Calculated properties

crystal & space group & case & method & result \\
\hline
Mn$_{2}$Fe(CN)$_{6}$ & P-31m & oxygen at an interstitial site ($\mathrm{O_{i}}$) & r2SCAN meta-GGA & volume that one added O atom takes up 12.3 Å³; change of the cell's net moment with one O atom added 0.00 μB \\
Pd$_{5}$Si & C2/m & oxygen at an interstitial site ($\mathrm{O_{i}}$) & r2SCAN meta-GGA & volume that one added O atom takes up 11.3 Å³; change of the cell's net moment with one O atom added 0.00 μB \\
Ca4Pd3Cu & Pmm2 & interstitial O & r2SCAN meta-GGA & volume that one added O atom takes up 2.4 Å³; change of the cell's net moment with one O atom added 0.00 μB \\
Fe9O10 & P-1 & interstitial O & r2SCAN+U & volume that one added O atom takes up 19.7 Å³; change of the cell's net moment with one O atom added 0.00 μB; size of the change of volume on adding one O atom 19.72 Å³ \\
MnCuAs & Pnma & oxygen at an interstitial site ($\mathrm{O_{i}}$) & r2SCAN meta-GGA & volume that one added O atom takes up 13.6 Å³; change of the cell's net moment with one O atom added 0.04 μB \\
Nb$_{4}$N$_{5}$ & I4/m & oxygen at an interstitial site ($\mathrm{O_{i}}$) & r2SCAN meta-GGA & volume that one added O atom takes up 8.7 Å³; change of the cell's net moment with one O atom added 0.00 μB \\
Mg$_{2}$Pt$_{6}$B & P4/mmm & oxygen at an interstitial site ($\mathrm{O_{i}}$) & r2SCAN meta-GGA & volume that one added O atom takes up 8.9 Å³; change of the cell's net moment with one O atom added 0.00 μB \\
Pd6Al5 & Immm & interstitial O & r2SCAN meta-GGA & volume that one added O atom takes up 2.9 Å³; change of the cell's net moment with one O atom added 0.00 μB \\
Lu$_{2}$Ru$_{2}$O$_{7}$ & Fd-3m & native oxygen interstitial ($\mathrm{O_{i}}$) & r2SCAN meta-GGA & volume that one added O atom takes up 1.6 Å³; change of the cell's net moment with one O atom added 1.07 μB \\
rock-salt InP & Fm-3m & oxygen at an interstitial site ($\mathrm{O_{i}}$) & r2SCAN meta-GGA & volume that one added O atom takes up 13.6 Å³; change of the cell's net moment with one O atom added 0.00 μB \\